Calculated properties

Task: estimate the r2SCAN+rVV10 result for (Li, Y)-codoped w-ZnO with Li on 4.17% and Y on 4.17% of cation sites (stress-free, one quasi-random Zn44Li2Y2O48 cell) (remark: not checked against measurements).
Answer: longitudinal sound speed along c at open circuit 6.20 km/s

Task: estimate the r2SCAN+rVV10 result for wurtzite AlN with Mg on 8.33% of the cation sites and V on 4.17% of the cation sites (stress-free, one quasi-random Al42Mg4V2N48 cell).
Answer: longitudinal sound speed along c at open circuit 10.55 km/s

Q: What does DFT (PBEsol) give for w-ZnO ((0001) film at +1% biaxial strain) (remark: not checked against measurements)?
A: The longitudinal sound speed along c at open circuit is 6.18 km/s.

Task: estimate the HSE06 hybrid DFT result for wurtzite Al$_{0.75}$Sc$_{0.25}$N with Mg on 6.25% of the cation sites and compensating vacancies on 2.08% of the N sites (stress-free, one quasi-random Al33Sc12Mg3N47 cell).
Answer: longitudinal sound speed along c at open circuit 9.08 km/s

Task: estimate the DFT-LDA result for wz-Al$_{0.67}$Sc$_{0.33}$N with a cation-site Ga concentration of 8.33% ((0001) film at +3% biaxial strain, one quasi-random Al28Sc16Ga4N48 cell) (remark: not checked against measurements).
Answer: longitudinal sound speed along c at open circuit 7.90 km/s

Q: What does r2SCAN+rVV10 give for wz-ZnO with a cation-site Mg concentration of 16.7% ((0001) film at +2% biaxial strain, one quasi-random Zn40Mg8O48 cell) (remark: not checked against measurements)?
A: The longitudinal sound speed along c at open circuit is 6.22 km/s.

Task: estimate the DFT-LDA result for hexagonal wurtzite AlN containing scandium on 16.7% of cation sites, arranged as whole columns along [0001] (stress-free, Al40Sc8N48 cell).
Answer: longitudinal sound speed along c at open circuit 9.84 km/s

Q: What does DFT-LDA give for (Mg, Ge)-codoped w-AlN with Mg on 8.33% and Ge on 8.33% of cation sites (stress-free, one quasi-random Al40Mg4Ge4N48 cell)?
A: The longitudinal sound speed along c at open circuit is 10.31 km/s.

Task: estimate the r2SCAN+rVV10 result for (Li, P)-codoped w-AlN with Li on 4.17% and P on 4.17% of cation sites (stress-free, one quasi-random Al44Li2P2N48 cell).
Answer: longitudinal sound speed along c at open circuit 10.96 km/s

Q: What does DFT-LDA give for Sc-doped wurtzite GaN with Sc on 33.3% of cation sites, confined to alternate (0001) planes (stress-free, Ga32Sc16N48 cell) (remark: not checked against measurements)?
A: The longitudinal sound speed along c at open circuit is 7.28 km/s.

Q: What does HSE06 hybrid DFT give for wurtzite AlN with Be on 12.5% of the cation sites and Ge on 12.5% of the cation sites (stress-free, one quasi-random Al36Be6Ge6N48 cell)?
A: The longitudinal sound speed along c at open circuit is 10.40 km/s.

Q: What does r2SCAN+rVV10 give for wz-GaN with a cation-site La concentration of 25% (stress-free, one quasi-random Ga36La12N48 cell) (remark: not checked against measurements)?
A: The longitudinal sound speed along c at open circuit is 6.35 km/s.

Q: What does r2SCAN+rVV10 give for wurtzite AlN with Lu on 33.3% of the cation sites ((0001) film at -1% biaxial strain, one quasi-random Al32Lu16N48 cell) (remark: not checked against measurements)?
A: The longitudinal sound speed along c at open circuit is 6.73 km/s.

Task: estimate the r2SCAN+rVV10 result for wurtzite GaN with Mg on 25% of the cation sites and Ge on 25% of the cation sites (stress-free, one quasi-random Ga24Mg12Ge12N48 cell) (remark: not checked against measurements).
Answer: longitudinal sound speed along c at open circuit 8.05 km/s

Q: What does r2SCAN+rVV10 give for wurtzite Al$_{0.75}$Sc$_{0.25}$N:Si with 6.25% cation-site substitution and 2.08% of cation sites vacant for charge compensation ((0001) film at +3% biaxial strain, one quasi-random Al32Sc12Si3N48 cell) (remark: not checked against measurements)?
A: The longitudinal sound speed along c at open circuit is 8.66 km/s.

Q: What does DFT-LDA give for wurtzite AlN with Zn on 25% of the cation sites and Hf on 25% of the cation sites (stress-free, one quasi-random Al24Zn12Hf12N48 cell)?
A: The longitudinal sound speed along c at open circuit is 6.36 km/s.

Q: What does DFT-LDA give for wz-AlN with a cation-site Gd concentration of 16.7% ((0001) film at +1% biaxial strain, one quasi-random Al40Gd8N48 cell) (remark: not checked against measurements)?
A: The longitudinal sound speed along c at open circuit is 8.23 km/s.

Q: What does HSE06 hybrid DFT give for wz-Al$_{0.83}$Sc$_{0.17}$N with a cation-site Lu concentration of 12.5% (stress-free, one quasi-random Al34Sc8Lu6N48 cell)?
A: The longitudinal sound speed along c at open circuit is 7.87 km/s.

Q: What does HSE06 hybrid DFT give for wurtzite AlN with Y on 33.3% of the cation sites (stress-free, one quasi-random Al32Y16N48 cell)?
A: The longitudinal sound speed along c at open circuit is 8.00 km/s.

Q: What does r2SCAN+rVV10 give for (Sr, Ti)-codoped w-GaN with Sr on 12.5% and Ti on 12.5% of cation sites (stress-free, one quasi-random Ga36Sr6Ti6N48 cell) (remark: not checked against measurements)?
A: The longitudinal sound speed along c at open circuit is 7.13 km/s.

Task: estimate the DFT-LDA result for (Be, Sn)-codoped w-GaN with Be on 8.33% and Sn on 8.33% of cation sites (stress-free, one quasi-random Ga40Be4Sn4N48 cell) (remark: not checked against measurements).
Answer: longitudinal sound speed along c at open circuit 7.94 km/s

Task: estimate the DFT-LDA result for wurtzite AlN with In on 16.7% of the cation sites ((0001) film at 0% biaxial strain, one quasi-random Al40In8N48 cell) (remark: not checked against measurements).
Answer: longitudinal sound speed along c at open circuit 9.46 km/s

Q: What does DFT (PBEsol) give for (Ca, Hf)-codoped w-AlN with Ca on 16.7% and Hf on 16.7% of cation sites (stress-free, one quasi-random Al32Ca8Hf8N48 cell)?
A: The longitudinal sound speed along c at open circuit is 7.07 km/s.

Task: estimate the r2SCAN meta-GGA result for wz-GaN with a cation-site Lu concentration of 8.33% ((0001) film at +2% biaxial strain, one quasi-random Ga44Lu4N48 cell) (remark: not checked against measurements).
Answer: longitudinal sound speed along c at open circuit 7.09 km/s